Calculated properties

GGA-PBEsol predicts that Rh_5 cluster supported on a WS2 monolayer (lowest-energy geometry found, no chemical reaction with the support) (remark: the same calculation in r2SCAN+rVV10 missed its lab check) has an island binding energy per atom with respect to well-separated adatoms (> 0 if bound) of 0.87 eV, an energy to remove one atom from the cluster as an isolated adatom of 1.30 eV, a formation energy per metal atom (reference: bulk metal) of 2.23 eV, a binding energy per atom relative to free atoms (positive = bound) of 4.44 eV and an E_frag (3 + 2 atoms, fragments adsorbed) of 1.74 eV.
PBE0-D3(BJ) gives gaseous NHCl2 a r(N-H) between the central atom and the ligand of 1.018 Å, a r(N-Cl) between the central atom and the ligand of 1.735 Å, an IAO net atomic charge on the central nitrogen atom of -0.47 e and an atoms-in-molecules (AIM) charge of the central N atom of -0.51 e.
r2SCAN+rVV10 gives the band of the umbrella of GeH3 bonded to Ge (one mode per cell) at the reacting site after the step GeH4(g) + Cl* → GeH3* + HCl(g) (at a surface Ge atom next to Si) on Cl-terminated Si(001)-(2×1) (A_cell = 2.4 nm²) (remark: not checked against measurements; this method's intensities are noisy on Si and Ge, and weak ones by twofold or more; the product may have lower forms) an IR intensity per cell from the dynamic dipole normal to the surface of 63 km/mol.
one-shot HSE06 on r2SCAN+rVV10 orbitals and geometries gives a free-standing (001) film of 6 cation layers cut from monoclinic (P21/c) HfO2 (with 2 × (O replaced by NH) on each face per 26 Å² cell) (remark: not checked against measurements) a surface energy σ (mean of both faces, relative to the crystal and free NH3 and H2O at 0 K) of 2.78 J/m2, a ΔE vs. bulk m-phase (P21/c) and free NH3 and H2O at 0 K of 761.5 meV per cation and a total-energy change per substitution of NH for O on the bare film, with uptake of NH3 and release of H2O (negative when energetically favoured) of 0.954 eV.
HSE06 (relaxed in HSE06) predicts that O interstitial in amorphous Ga-Zn-O (Ga:Zn = 1:5) (averaged over sites) (remark: a learned potential made the glass; not checked against measurements, and a related check on crystals missed; the RPA puts such levels lower in energy) has a charge-state transition level (2−/0) under the CBM of 1.14 eV.
rev-vdW-DF2 gives adsorbed CHCC on Ni(111) a minimum adsorbate–surface C–Ni distance of 1.87 Å, a length of the longest C-C bond within the adsorbed species of 1.37 Å and a d(C–H) in the adsorbate of 1.10 Å.
transition-state theory on r2SCAN-D4//PBE0-D3(BJ) gives the gas-phase reaction OsCp2 + NH3 → OsCp(NH2) + CpH (remark: not checked against measurements; the saddle lies below the separated products; the barrier from the reactants' complex may be much higher) a log10 of the pseudo-first-order rate coefficient (s⁻¹) at 200 °C under 100 Pa of the co-reactant of -20.2, a log10 of the pseudo-first-order rate coefficient (s⁻¹) at 300 °C under 100 Pa of the co-reactant of -14.8 and a log10 of the pseudo-first-order rate coefficient (s⁻¹) at 400 °C under 100 Pa of the co-reactant of -11.1.
DFT-LDA gives cubic rocksalt (B1) GaN with zinc and silicon substituting 4.17% and 4.17% of the cations, respectively (zero pressure, one Ga44Zn2Si2N48 SQS) (remark: the same calculation in HSE06 missed its lab check) a calculated band-gap energy (counting any defect levels) of 0.37 eV.
rev-vdW-DF2//r2SCAN+rVV10 gives Mo(CO)6 adsorbed on a full inhibitor layer of acetylacetone (enol) (bound by Hacac → C5H7O2* + ½ H2; 2.7 per nm²), less one molecule per cell, on bare tungsten(110) (slab cell with a surface area of 1.48 nm²) (remark: not checked against measurements; the adsorbed molecule has taken so much charge that it has all but reacted) a molecular adsorption energy, E(surface + molecule) − E(surface) − E(molecule) of -4.81 eV.
rev-vdW-DF2 predicts that the reaction SiN(C(CH3)(NCH(CH3)2))(CH(CH3)2)* → iPr-amd* + Si* on Si-terminated NiSi2(111) (iPr-amd: N,N'-diisopropylacetamidinate) has a N-Si separation at the saddle point for the dissociating bond of 3.01 Å, an imaginary frequency of the transition state (magnitude, rigid slab) of 61 1/cm, a net charge on the adsorbate at the saddle point (Bader partitioning) of -0.48 e and a zero-point energy correction to the forward activation energy of -0.07 eV.
HSE predicts that S at a substitutional site in cubic diamond (C) (each chemical potential set to the energy per atom of the pure element) (remark: not checked against measurements) has a formation energy for EF in the middle of the band gap of 9.92 eV, a stable charge state q at midgap EF of 1 e, a formation energy at the VBM for charge state +2 of 4.74 eV, a formation energy at the VBM for charge state +1 of 7.28 eV, a formation energy at the VBM for charge state 0 of 10.90 eV and a formation energy at the VBM for charge state -1 of 16.04 eV.
r²SCAN predicts that gadolinium-doped tetragonal Hf0.5Zr0.5O2 (space group P42/nmc) with Gd on 12.5% of its cation sites and compensating vacancies on 3.12% of its O sites (zero pressure, one Hf14Zr14Gd4O62 SQS) (remark: the same calculation in r2SCAN+rVV10 missed its lab check; the tetragonal cell is distorted, and is tetragonal only on average; nearer to cubic than to tetragonal) has an average clamped static dielectric constant of 33.1, a smallest principal component of the clamped static dielectric tensor of 26.3, an intermediate principal component of the static permittivity tensor (clamped) of 33.0 and a maximum principal value of the clamped static dielectric tensor (constant strain) of 40.1.
HSE predicts that substitutional O2 on the S site in freestanding single-layer 1T-PtS2 (remark: a hybrid suits the metal reservoir poorly; a lower bound, as the guest's own compounds aren't counted; not checked against measurements) has a ΔEf, neutral charge state, Pt-rich, O supplied by O2 gas of -1.02 eV and a ΔEf, neutral charge state, S-rich, O supplied by O2 gas of -0.30 eV.
r2SCAN+rVV10 gives a surface Ru atom (bonded to 9 Ru, and to Mo of the adsorbate; 0.1 Å above the adsorbate-free surface's top heavy atom; one of 2 alike) beside the adsorbed product of the step MoCl3* → MoCl2* + Cl* (earlier: MoCl5 dissociates at its bond to Cl, then the fragment gives Cl to the face) on clean (0001) surface of ruthenium (adsorbed at an areal density of 0.99/nm²) (remark: the product may have lower forms) a shortest Ru-Ru bond distance of 2.60 Å, a length of the longest ruthenium–ruthenium bond of 2.91 Å and a substrate–adsorbate bond distance d(Ru–Mo) of 2.26 Å.
r2SCAN on HSE06 geometries gives a vacancy of Ti in tetragonal SrTiO3 (space group I4/mcm) (charge -1, spin 1/2, about C1 symmetry, nucleus: O with 1 O at 1.32 Å and 2 Sr at 2.49 to 2.50 Å, part of the defect and with the most spin) (remark: this charge is never the stable one; the state is in doubt; some of the distortion may be the host's own; in a test radical the isotropic part was over 25% off the all-electron value) an isotropic ¹⁷O hyperfine constant A_iso of -70.8 MHz and an anisotropic ¹⁷O hyperfine coupling constant b (A∥ = a + 2b) of -86.3 MHz.
r2SCAN+rVV10 predicts that the reaction Si-N + H2 → Si-H + H-N of one molecule with one Si-N bond in SiN:H (amorphous, H content 20 at.%, model Si44N62H26) (one bond selected for low product energy, r = 1.78 Å, CN(attacked Si) = 4 N, CN(leaving N) = 3 Si, angles to the bond at the leaving atom 124° and 124°) (remark: this method missed its lab check on reaction energies; the glass is a bond-switching model) has a ΔrE relative to the infinitely separated molecule and glass, negative if exoergic of -0.69 eV.
r²SCAN predicts that amorphous In–Al mixed oxide, In:Al = 2:1 in at.% (remark: a learned potential made the glass; not checked against measurements) has a mean electron effective mass, me* of 0.270 m_e, a high-frequency relative permittivity (ε∞) of 3.87 and a density of 5.73 g/cm³.
ωB97X-D3(BJ) gives the gas-phase conversion of MoO2F2 to MoO2(SiH3)F via silylation by SiH4 with release of HF a r(Mo–F) of the reacting bond in the first reactant of 1.84 Å, a MBO(Mo–F) for the reacting bond in the first reactant of 0.82, a Hirshfeld stockholder charge of the first reactant's molybdenum atom of 1.10 e, a bond distance d(H–Si) (reactant 2, reacting bond) of 1.48 Å and a Mayer bond order (MBO) of the reactive H–Si bond in the second reactant of 0.96.
harmonic transition-state theory on r2SCAN+rVV10//rev-vdW-DF2 predicts that AlClF2(ads) → AlF2(ads) + Cl(ads) on IrAl(110) with mixed Al/Ir termination (remark: the same calculation in rev-vdW-DF2 missed its lab check on barriers; an earlier saddle may be higher) has a log10 of the forward rate constant in s⁻¹ at 200 °C of 9.2, a log10 of the forward rate constant in s⁻¹ at 300 °C of 9.9, a log10 of the forward rate constant in s⁻¹ at 400 °C of 10.3, a log10 of the backward rate constant in site⁻¹ s⁻¹ at 300 °C and unit coverages of 9.7 and a log10 of the fraction of gas-phase collisions with the surface that lead to reaction at 300 °C of 0.0.
ωB97X-D3(BJ) gives gaseous Mo(O)Et (name: ethyloxomolybdenum) a distance between the molybdenum and oxygen atoms of 1.674 Å, a Mo–C distance (center to ligand) of 2.112 Å and a C–Mo–O valence angle of 127 deg.
ωB97M-V//ωB97X-D3(BJ) predicts that the gas-phase dissociation MgCl(SMe)⁻ → MgCl⁻ + SMe (remark: not checked against measurements) has an energy of dissociation at 0 K of 2.47 eV.
HSE06+rVV10 on r2SCAN+rVV10 geometries predicts that one Sr atom on defect-free freestanding single-layer 1T-SnS2 (remark: not checked against measurements) has a permeation barrier across the sheet, referenced to the lowest-energy site of 2.92 eV.
RPBE//rev-vdW-DF2 predicts that CH-precovered Rh(111) (4.0 CH per nm²) with adsorbed CH2CH (lateral cell area: 1.01 nm²) (remark: the same calculation in rev-vdW-DF2 missed its lab check on clean surfaces) has a reaction energy of formation from gaseous CH4 and gaseous H2 of 2.58 eV and a shift in adsorption energy vs. the clean surface (positive if weaker) of 0.17 eV.
r2SCAN+rVV10 gives pseudomorphic Pt on a MoS2 monolayer (1 ML) a WF of 5.13 eV, a shortest adlayer–S(substrate) interatomic distance, first adlayer of 2.21 Å, a Bader charge per atom in the first layer of -0.03 e, a magnitude of the Hirshfeld spin moment per top-layer atom of 0.62 Bohr magnetons and a surface d-band center vs. EF, top layer of -2.08 eV.
CCSD(T)//ωB97X-D3(BJ) gives the gas-phase ion-pair formation e⁻ + OPh → Ph⁺ + O⁻ + e⁻ (parent molecule: phenoxyl radical) (remark: not checked against measurements) a thermodynamic threshold energy at 0 K of 12.18 eV.
r2SCAN + Landauer transport predicts that substitutional Ru on Al sites at the Σ27 (1 -4 1)/(-11 -4 5) asymmetric grain boundary (35.4°) of CsCl-type RuAl (7.06 antisite defects per nm², lowest-energy structure found) (remark: this method missed its lab check on pure metals' clean boundaries; includes any change in the boundary's own structure; without spin, though a magnetic state lies lower) has an excess specific resistance relative to the clean boundary of 0.3 fΩ m².
r2SCAN+rVV10 predicts that the reaction [C8H17S]* + Mo(CO)6 → [C8H17S]Mo(CO)5* + CO at a full inhibitor layer of 1-octanethiol (bound by OctSH + OH* → C8H17S* + H2O; 4.5 per nm²), less one molecule per cell, on a-Al2O3 slab with 7.2 surface OH per nm² (slab cell with a surface area of 1.11 nm²) (remark: an unconfirmed saddle; one patch of a glass that a learned potential made; the slab has a lower form) has a Bader partial charge on the reacting S atom in the transition-state structure of -0.68 e, a Bader partial charge on the reacting Mo atom in the transition-state structure of 1.47 e and a Bader partial charge on the reacting C atom in the transition-state structure of 1.04 e.
LAK on r2SCAN geometries gives a Zn atom (bonded to 4 O at 1.96 to 2.06 Å) in reduced-density amorphous InGaZnO4 (ρ = 5.53 g cm⁻³) (non-defective cell, melt-quench realization 2) (remark: such values missed their lab check; a learned potential made the glass; the sign means little, as η is near 1) a nuclear quadrupole coupling constant C_Q of ⁶⁷Zn of -10.9 MHz.
detailed balance with unit sticking on r2SCAN+rVV10//rev-vdW-DF2 predicts that adsorbed N2 on Al/Rh-terminated RhAl(110) (remark: the same calculation in rev-vdW-DF2 missed its lab check on binding energies) has a log10 of the desorption rate constant in s⁻¹ at 200 °C of 9.0, a log10 of the desorption rate constant in s⁻¹ at 300 °C of 10.0 and a log10 of the desorption rate constant in s⁻¹ at 400 °C of 10.7.
HSE06 on r2SCAN+rVV10 geometries gives polar orthorhombic (space group No. 29) Hf0.5Zr0.5O2 co-substituted with La (3.12% of cation sites) and Al (3.12% of cation sites) plus compensating O-site vacancies (1.56% of O sites) (stress-free boundary conditions, one quasirandom Hf15Zr15LaAlO63 simulation cell, whole-cell polarization switching that swaps polar and spacer layers) (remark: the band's highest image may be no saddle; another path to the same state is lower) a calculated band-gap energy (at the transition state) of 4.99 eV.
HSE06 on r2SCAN+rVV10 geometries gives polar orthorhombic (Pca21) Hf0.5Zr0.5O2 with Cd on 3.12% of the cation sites and compensating vacancies on 1.56% of the O sites (stress-free boundary conditions, one quasirandom Zr16Hf15CdO63 simulation cell, whole-cell polarization switching that swaps polar and spacer layers) (remark: the band's highest image may be no saddle; another path to the same state is lower) a calculated band-gap energy (at the transition state) of 4.73 eV.
transition-state theory on rev-vdW-DF2//r2SCAN+rVV10 predicts that bis(cyclopentadienyl)ruthenium adsorbed on a full inhibitor layer of pyridine (bound by pyridine → C5H4N* + ½ H2; 4.5 per nm²), less one molecule per cell, on bare TiN(100) (1.78 nm² cell) (remark: not checked against measurements; with estimated vibrations) has an Arrhenius E_des for intact molecular desorption at 250 °C of 0.39 eV, a log10 of the first-order rate constant for molecular desorption in s⁻¹ at 150 °C of 11.6 and a log10 of the first-order rate constant for molecular desorption in s⁻¹ at 250 °C of 12.5.